Calculated properties

1. L12 Al3Sc Σ5 (210)[001] symmetric tilt boundary with Mo replacing Sc, solute coverage of 0.89 nm⁻²: r2SCAN (remark: not checked against measurements) segregation energy at the most favourable site relative to the corresponding bulk Al3Sc site, negative if bound -0.42 eV